First-principles data

Compound; Symmetry; Functional; Result
W2CoPt; No. 25; r2SCAN; "density of states within about 0.2 eV of the Fermi energy 0.534 states/eV per atom; mean Fermi speed 4.831 10⁵ m/s"
ordered Hg0.5Mg0.5S; No. 156; MACE-MPA-0 (machine-learned potential); formation energy per atom -0.77 eV per atom